DFT results

transition-state theory on HSE06-D3(BJ)//r2SCAN+rVV10 run on 2×1-reconstructed Si(001), otherwise H-terminated, reaction AsH2* + H* → AsH* + H2(g) (elimination from an adsorbed fragment; the group's H leaves with the other site's H) at the two atoms of one dimer (Ge-AsH2 and Ge-H), 2.36 nm² slab cell (remark: not checked against measurements; a spin crossing wasn't calculated) finished: log10 of the rate coefficient for crossing the barrier, in s⁻¹, at 400 °C = 0.3, log10 of the rate coefficient for crossing the barrier, in s⁻¹, at 600 °C = 3.5, log10 of the rate coefficient for crossing the barrier, in s⁻¹, at 800 °C = 5.5, log10 of the rate coefficient for crossing the barrier, in s⁻¹, at 1000 °C = 6.9
r2SCAN meta-GGA run on CoSi [P213], free-standing 0.44 nm thick (100) film, 8 atomic layers, both faces Co/Si-terminated and cut 0.87 Å above the next Co/Si layer, 300 K, current along the more conductive in-plane <100> axis (remark: not checked against measurements; the relaxation wasn't fully converged; magnetic here, unlike the bulk, perhaps spuriously; functionals differ widely on its moments) finished: ballistic conductance per width G/W at -0.2 eV relative to the Fermi level = 3.94 G₀/nm, ballistic conductance per width G/W at -0.1 eV relative to the Fermi level = 3.87 G₀/nm, ballistic conductance per width G/W at +0.1 eV relative to the Fermi level = 3.43 G₀/nm, ballistic conductance per width G/W at +0.2 eV relative to the Fermi level = 3.32 G₀/nm
r2SCAN+rVV10 run on atomic O adsorbed on Pt(111), with a quarter layer of O in fcc hollows (2×2), coverage of 0.94 × 10¹⁴ cm⁻² finished: energy cost of deforming the surface to its adsorbed geometry = 0.38 eV, adsorbate-surface interaction energy E_int at the adsorbed geometry = -4.01 eV, ΔE_c,nl on adsorption (nonlocal dispersion term) = -0.15 eV, change in vibrational zero-point energy (ZPE) due to adsorption = 0.08 eV, highest adsorbate harmonic frequency = 444 cm⁻¹
PBEsol ΔSCF on r2SCAN+rVV10 geometries run on Si(100)-(2×1) with two H atoms per dimer, one at each end, surface Si atom (bonded to 3 Si, and to Zr of the adsorbate; 0.2 Å above the adsorbate-free surface's top heavy atom) beside the adsorbed product of the step Si-H* + Zr(NMe2)4 → Si-Zr(NMe2)3* + HNMe2, coverage 0.85 × 10¹⁴ cm⁻² (remark: its lab check passed, but had no case like this; the product may have lower forms) finished: Si 2p3/2 binding energy (referenced to the vacuum level of the adsorbate-free surface, calibrated to one measured line) = 103.65 eV, XPS chemical shift of Si 2p3/2 from the substrate component = -0.34 eV
HSE06 on r2SCAN+rVV10 geometries run on polar Pca2₁ phase of ZrO2 with 12.5 cat.% Ga and 12.5 cat.% Ta, stress-free, single Zr24Ga4Ta4O64 special quasirandom structure, collective polarization reversal through the nonpolar tetragonal intermediate (remark: not checked against measurements; the reversed state isn't stable) finished: energy barrier to the tetragonal phase = 1.1 meV per formula unit
scalar-relativistic ωB97M-V run on single gas-phase pair of neutral He and Sn atoms, zero of energy at infinitely separated atoms, lowest electronic state obtained (remark: not checked against measurements) finished: interaction energy at a separation of 0.8 Å = 55.94 eV, interaction energy at a separation of 0.9 Å = 35.78 eV, interaction energy at a separation of 1 Å = 22.95 eV, interaction energy at a separation of 1.1 Å = 14.81 eV, interaction energy at a separation of 1.2 Å = 9.648 eV, interaction energy at a separation of 1.3 Å = 6.354 eV
rev-vdW-DF2 run on substitutional F impurity at a lattice site 2.1 Å beneath the (0001) surface of Ru finished: vertical position of F above the clean surface's outermost atoms = -2.76 angstrom, shift of F from its lattice site = 0.71 angstrom, shortest d(F–Ru) = 2.18 angstrom, Bader charge on F = -0.66 e, largest atomic displacement in the host lattice = 0.07 angstrom
r2SCAN meta-GGA run on Os2Al3-type Ru2Al3(110)/8 F atoms per nm²/Os2Al3-type Ru2Al3(110) junction, stack order bottom → top, close-packed rows ∥ (remark: an idealized interface; a lower structure may exist) finished: fluorine net Bader charge per unit area = -7.8 e/nm²
LAK on r2SCAN geometries run on amorphous mixed oxide of indium, gallium and zinc in the atomic proportions 5:1:6, O atom (bonded to 4 In; 3.70 Å from the defect) at interstitial H (charge +1; as a hydroxyl; nearest metals Zn at 2.4 Å, Zn at 2.5 Å, In at 2.5 Å, Zn at 2.5 Å and Ga at 2.6 Å) (remark: such values missed their lab check; a learned potential made the glass) finished: C_Q(¹⁷O) = -2.48 MHz
r2SCAN meta-GGA run on rutile magnesium difluoride, P on the F site (PF) (remark: the spin is unsure) finished: number of unpaired electrons in the +4 charge state = 0.0, number of unpaired electrons in the +3 charge state = 1, number of unpaired electrons in the +2 charge state = 0.0, number of unpaired electrons in the +1 charge state = 1, number of unpaired electrons in the 0 charge state = 2, number of unpaired electrons in the -1 charge state = 1
transition-state theory on ωB97M-V//r2SCAN+rVV10 run on amorphous Al2O3 with 7.2×10¹⁴ OH/cm², H2 adsorbed on a full inhibitor layer of pivalic acid (bound by tBuCOOH + OH* → C5H9O2* + H2O; 3.6 per nm²), cell footprint 1.11 nm², gas pressure set to 10 Pa (remark: r2SCAN+rVV10 missed its lab check on layers' densities and losses; one patch of a glass that a learned potential made; the slab has a lower form) finished: log₁₀ of the equilibrium fractional surface coverage of the undissociated molecule at 250 °C, reactions excluded = -7.1
r2SCAN on HSE06 geometries run on wurtzite AlN [P63mc], N on Al's site, charge -1, spin 1/2, about Cs symmetry finished: summed spin population Σρ(Al) = 0.08 electrons, summed spin population Σρ(N) = 0.92 electrons
r2SCAN molecular dynamics run on bare α-quartz SiO2(0001), closed by siloxane bridges, recoil ejection of O from the surface, single recoil event of 10.5 eV, outermost O knocked outward at 0° to the surface normal, 2 O-Si bonds to the substrate, 1.44 nm² supercell at 0 K finished: potential energy change at 4.93 fs = 2.00 eV, potential energy change at 10.93 fs = 5.48 eV, potential energy change at 20.11 fs = 7.86 eV, potential energy change at 33.93 fs = 8.78 eV, potential energy change at 54.65 fs = 8.88 eV
r2SCAN meta-GGA run on amorphous InGaZnO4 of low density (4.75 g/cm³), Ga atom (bonded to 5 O; 2.10 Å from the defect) at an O vacancy (charge +2; the missing O was bonded to 1 In, 1 Ga and 2 Zn; nearest metals Zn at 2.0 Å, Ga at 2.1 Å, Zn at 2.1 Å, In at 2.9 Å and Zn at 3.1 Å) (remark: not checked against measurements; a learned potential made the glass; without the cell's charged background, about 0.2 eV higher per unit of positive charge; with the core hole its sign may differ) finished: initial-state Ga 1s core-level shift (CLS) from the mean Ga binding energy in the defect-free film = 0.79 eV, initial-state Ga 1s core-level binding energy shift relative to the same atom in the defect-free structure = 0.45 eV
r2SCAN+rVV10 run on amorphous Si3N4 with 4.3 NH2 and 4.3 NH per nm², reaction C2F3O2* + H2 → CF3COOH + H* at a full inhibitor layer of CF3COOH (bound by CF3COOH + NH2* → C2O2F3* + NH3; 3.4 per nm²), 1.16 nm² cell (remark: one patch of a glass that a learned potential made; the slab has a lower form) finished: d_TS(H–O) of the bond formed in the reaction = 1.29 angstrom, d_TS(H–Si) of the bond formed in the reaction = 1.70 angstrom, H-H distance at the transition state, for a bond that the reaction breaks = 0.94 angstrom, O–Si separation at the saddle point for the bond that breaks = 1.86 angstrom, lower bound on the imaginary frequency of the transition state = 786 cm⁻¹, ZPE correction to E_TS (reference: separated reactants) = 0.13 eV
r2SCAN meta-GGA run on layered hexagonal Al0.67Sc0.33N (layers constrained to be planar) doped with 18.8% Be on the cation sublattice and charge-compensated by 6.25% vacancies on the N sublattice, fully relaxed, single Al23Sc16Be9N45 SQS (remark: not checked against measurements) finished: total energy difference with respect to the wurtzite phase = 82.2 meV per formula unit
CCSD(T)//ωB97X-D3(BJ) run on F atom elimination from PF4 upon gas-phase electron capture to leave the PF3⁻ anion (remark: not checked against measurements) finished: thermodynamic energy threshold E_thr at 0 K = 2.77 eV
PBEsol ΔSCF on r2SCAN+rVV10 geometries run on clean Al(111) surface, O atom (bonded to H and C, and to Al of the surface) of intact adsorbed EtOH, coverage 0.91 × 10¹⁴ cm⁻² (remark: its lab check passed, but had no case like this) finished: O 1s core-electron binding energy (CEBE) from E_F on a scale anchored to one measured line = 534.10 eV
ωB97M-V//PBE0-D3(BJ) run on gas-phase reaction BHF2 → BHF + F (remark: not checked against measurements) finished: enthalpy of bond dissociation at 298 K = 723.4 kJ mol⁻¹, Δ_rG (298 K, 1 bar) = 681 kJ mol⁻¹, Δ_rG (500 K, 1 bar) = 652 kJ mol⁻¹, Δ_rG (700 K, 1 bar) = 622 kJ mol⁻¹
HSE06 on r2SCAN geometries run on amorphous In-Ga oxide (In:Ga = 1:2), Ga atom (bonded to 4 O; to 5 O without the defect; 1.85 Å from the defect) at an O vacancy (charge 0; the missing O was bonded to 1 In and 2 Ga; nearest metals Ga at 1.6 Å, Ga at 1.8 Å, In at 2.2 Å, Ga at 3.2 Å and Ga at 3.5 Å) (remark: such values missed their lab check; a learned potential made the glass) finished: ⁷¹Ga quadrupolar coupling constant C_Q = 26.4 MHz
HSE06 ΔSCF on r2SCAN+rVV10 geometries run on clean (010) surface of β-Ga2O3, Cl atom (bonded to 2 Ga of the surface) of the adsorbed product of the step MoO2Cl2 → MoO2Cl* + Cl*, coverage 0.73 × 10¹⁴ cm⁻² (remark: its lab check passed, but had no case like this; the surface is metastable, as it has a lower form; the product may have lower forms) finished: Cl 2p3/2 binding energy (referenced to the vacuum level of the adsorbate-free surface, calibrated to one measured line) = 205.47 eV
HSE06 ΔSCF on r2SCAN geometries run on c-indium sesquioxide, complex formed by W on the In site and an O self-interstitial (W_In–O_i), charge +1, on the In site with 6 O at 2.13 to 2.23 Å, atom: O with 1 W at 1.84 Å, 2 In at 2.20 to 2.32 Å and 2 O at 2.32 to 2.39 Å, part of the defect (remark: such values missed their lab check) finished: O 1s core-level shift (CLS) referenced to the ideal bulk crystal = 0.36 eV
harmonic transition-state theory on RPBE//rev-vdW-DF2 run on splitting of chemisorbed CHNH2 into adsorbed CNH2 and a hydrogen adatom on Si-terminated NiSi2(111) finished: log₁₀ of the forward rate constant k_f (s⁻¹) at 200 °C = -2.6, log₁₀ of the forward rate constant k_f (s⁻¹) at 300 °C = 0.1, log₁₀ of the forward rate constant k_f (s⁻¹) at 400 °C = 2.0, log10 of the site-normalized backward rate constant in s⁻¹ at unit coverages, 300 °C = 5.7
r2SCAN+rVV10 run on polar orthorhombic (Pca21) Hf0.5Zr0.5O2 with Ti on 6.25% of the cation sites, (111) film at -3% biaxial strain, one quasi-random Hf15Zr15Ti2O64 cell, uniform polarization reversal through the tetragonal structure (remark: not checked against measurements) finished: energy barrier for polarization reversal = 31.5 meV per formula unit, relative energy of the reversed state (initial state = 0, dopants not redistributed) = -2.1 meV per formula unit, P_s = ΔP/2 along the c axis = 60.0 μC/cm², spontaneous polarization in the film thickness direction = 36.2 μC/cm²
ωB97X-D3(BJ) run on gaseous Mo(NtBu)2Cl2⁻, doublet, anion of: bis(tert-butylimido)dichloromolybdenum finished: shortest Mo–N bond length (central atom to ligand) = 1.735 angstrom, longest Mo(center)–N(ligand) distance = 1.755 angstrom, distance from central Mo to ligand Cl = 2.390 angstrom, Cl-Mo-Cl bond angle = 95 degrees, narrowest Cl–Mo–N angle = 111 degrees, widest Cl–Mo–N angle = 113 degrees
harmonic transition-state theory on r2SCAN+rVV10//rev-vdW-DF2 run on splitting of chemisorbed (CH3)3CNH into adsorbed (CH3)3CN and a hydrogen adatom on Si-terminated TaSi2(10-12) (remark: the same calculation in rev-vdW-DF2 missed its lab check on barriers) finished: log₁₀ of the forward rate constant k_f (s⁻¹) at 200 °C = 1.2, log₁₀ of the forward rate constant k_f (s⁻¹) at 300 °C = 3.4, log₁₀ of the forward rate constant k_f (s⁻¹) at 400 °C = 4.9, log10 of the site-normalized backward rate constant in s⁻¹ at unit coverages, 300 °C = 3.1
r2SCAN meta-GGA run on monoclinic HfO2(010) between W(110) electrodes, W atom (bonded to 1 O at 2.04 Å and 10 W at 2.63 to 3.36 Å; in the electrode's outer plane) in a stack (remark: one small model of the interface) finished: q_Bader(W) in the ground state = 0.32 e
DD-PBE0 on r2SCAN+rVV10 geometries run on Ba-substituted perovskite SrTiO3 (1 Ba on Sr sites per 4 formula units), (110)-oriented film under +2% biaxial strain, space group Pm (remark: not checked against measurements; for one orientation of the dopants) finished: calculated electronic band gap = 3.66 eV
CCSD(T) with measured sublimation enthalpies run on the reaction Mo(CH2CHCH2)Cp(CO)2(g) + 5 NH3(g) → Mo(s) + CH2CCH2(g) + 5 HCN(g) + 2 CO(g) + 8 H2(g) finished: ΔH_r at 298 K = 10.26 eV
r2SCAN+rVV10 run on m-phase HfO2 (P21/c), Al dopant at 6.25% of cation sites, O vacancies at 1.56% (charge-compensating) and 3.12% (uncompensated) of O sites, fully relaxed, single Hf30Al2O61 SQS (remark: not checked against measurements) finished: ε_r^S (static, mean) = 17.0, orientationally averaged ε_∞ = 4.79, ε_min^S (static, smallest principal value) = 14.2, intermediate principal low-frequency dielectric constant at constant strain, ionic plus electronic = 17.5, largest principal static dielectric constant at fixed strain = 19.3
rev-vdW-DF2 run on CH3C(C)OH* → CH3C(C)O* + H* step on ruthenium/silicon-terminated CsCl-type RuSi(110) finished: stretched O-H bond length in the TS geometry (bond breaking) = 1.49 angstrom, rigid-slab imaginary frequency at the first-order saddle point, given as a positive number = 697 cm⁻¹, Q_ads^TS (Bader, net) = -0.98 e, zero-point vibrational energy correction to the forward reaction barrier = -0.19 eV
ωB97X-D3(BJ) run on gaseous PHCl⁻, singlet, anion of: chlorohydridophosphorus finished: P Hirshfeld charge = -0.56 e, H Hirshfeld charge = -0.09 e, Cl Hirshfeld charge = -0.35 e